Computed values

Crystal	Symmetry	System	Theory	Remark	Result
ordered SnS$_{0.5}$Se$_{0.125}$Te$_{0.375}$	C2/m	-1% uniaxial strain along [001]	DFT (r2SCAN)	-	strain energy E$_{s}$ 0.474 meV per atom; σ (uniaxial, tension positive) -0.516 GPa
As$_{3}$In$_{7}$P$_{2}$Sb$_{2}$	R3m	+0.5% uniaxial strain along [0001]	DFT (PBEsol)	-	strain energy E$_{s}$ 0.184 meV per atom; σ (uniaxial, tension positive) 0.418 GPa
InNTi$_{3}$	Pm-3m	+2% biaxial strain in the (001) plane, other dimensions held	PET-OMat-S (machine-learned potential)	-	strain energy E$_{s}$ 10.15 meV per atom; direction-averaged in-plane stress σ$_{ip}$ (positive for tension) 5.302 GPa
Cd2SnPbPAs3	P1	+2% biaxial strain in the (001) plane	DFT (r2SCAN)	-	strain energy E$_{s}$ 4.378 meV per atom; direction-averaged in-plane stress σ$_{ip}$ (positive for tension) 1.262 GPa
Ba2BiTaO6	C2/m	-3% biaxial strain in the (010) plane	hybrid DFT (HSE06)	doubtful: two programs disagree under PBEsol	strain energy E$_{s}$ 24.89 meV per atom
AgCuAl2S4	I-42m	+1.5% biaxial strain in the (001) plane, other dimensions held	SevenNet-l3i5 (machine-learned potential)	-	strain energy E$_{s}$ 4.384 meV per atom; direction-averaged in-plane stress σ$_{ip}$ (positive for tension) 2.260 GPa
Ni	Fm-3m	+1.5% uniaxial strain along [111]	MEAM (force field)	-	strain energy E$_{s}$ 2.405 meV per atom; σ (uniaxial, tension positive) 4.683 GPa
Sr2CaGa2As4	C2/m	-1.2% biaxial strain in the (001) plane	MACE-MPA-0 (machine-learned potential)	-	strain energy E$_{s}$ 1.984 meV per atom; direction-averaged in-plane stress σ$_{ip}$ (positive for tension) -1.055 GPa
AgAu$_{8}$	I4/mmm	-0.5% uniaxial strain along [110]	EAM (force field)	-	strain energy E$_{s}$ 0.096 meV per atom; σ (uniaxial, tension positive) -0.347 GPa
omega-Ti	-	+0.5% uniaxial strain along [0001]	MEAM (force field)	-	strain energy E$_{s}$ 0.071 meV per atom; σ (uniaxial, tension positive) 0.294 GPa
MnCo2Sn	Fm-3m	+2% uniaxial strain along [110]	PET-OMat-S (machine-learned potential)	-	strain energy E$_{s}$ 3.545 meV per atom; σ (uniaxial, tension positive) 4.231 GPa
CoVO4	Cmmm	+2% biaxial strain in the (100) plane	DFT (r2SCAN)	doubtful	strain energy E$_{s}$ 13.27 meV per atom
AgCu$_{2}$In$_{5}$	Cm	-2.4% biaxial strain in the (001) plane	HSE12	doubtful	strain energy E$_{s}$ 6.821 meV per atom
Al$_{2}$CuTi$_{2}$	I4mm	+2% biaxial strain in the (001) plane, other dimensions held	EAM (force field)	doubtful: it relaxed to a cell whose proportions differ from the given one's by over 8%	strain energy E$_{s}$ 6.404 meV per atom; direction-averaged in-plane stress σ$_{ip}$ (positive for tension) 2.925 GPa
Co$_{5}$Ga$_{6}$V	Immm	+3% biaxial strain in the (010) plane	SevenNet-l3i5 (machine-learned potential)	-	strain energy E$_{s}$ 6.899 meV per atom; direction-averaged in-plane stress σ$_{ip}$ (positive for tension) 3.235 GPa
Al$_{3}$As$_{5}$BIn	R3m	+2.25% shear strain between [11-20] and [1-100]	mBEEF	doubtful: the k-mesh, or the interpolation on it, may be too coarse	strain energy E$_{s}$ 1.355 meV per atom; shear stress 0.923 GPa
AuIn$_{2}$	Pnma	+2% biaxial strain in the (010) plane	PET-MAD-S 1.6 (machine-learned potential)	-	strain energy E$_{s}$ 3.695 meV per atom; direction-averaged in-plane stress σ$_{ip}$ (positive for tension) 1.228 GPa
InGa2Al3As6	P3m1	-0.8% uniaxial strain along [11-20]	GFN1-xTB (tight binding)	-	strain energy E$_{s}$ -2.344 meV per atom; σ (uniaxial, tension positive) -0.120 GPa
CsUO3Br	P21/m	+1% uniaxial strain along [010]	DFT (r2SCAN)	-	strain energy E$_{s}$ 0.589 meV per atom; σ (uniaxial, tension positive) 0.777 GPa
CdLiYb	P-6m2	-3% uniaxial strain along [11-20]	SevenNet-l3i5 (machine-learned potential)	-	strain energy E$_{s}$ 2.723 meV per atom; σ (uniaxial, tension positive) -1.041 GPa
LaP$_{4}$ScY$_{2}$	Imma	-2.25% biaxial strain in the (001) plane, other dimensions held	DFT (r2SCAN)	-	strain energy E$_{s}$ 15.95 meV per atom; direction-averaged in-plane stress σ$_{ip}$ (positive for tension) -5.114 GPa
C40 CrSi2	P6222	-0.5% uniaxial strain along [0001]	DFT (PBEsol)	-	strain energy E$_{s}$ 0.378 meV per atom; σ (uniaxial, tension positive) -2.010 GPa
Au$_{2}$Nb$_{3}$	I4/mmm	-1% biaxial strain in the (001) plane	PET-OMAD-S (machine-learned potential)	-	strain energy E$_{s}$ 2.928 meV per atom; direction-averaged in-plane stress σ$_{ip}$ (positive for tension) -2.742 GPa
V$_{8}$Zn	I4/mmm	+1% uniaxial strain along [100], other dimensions held	DFT (r2SCAN)	-	strain energy E$_{s}$ 0.565 meV per atom; σ (uniaxial, tension positive) 1.828 GPa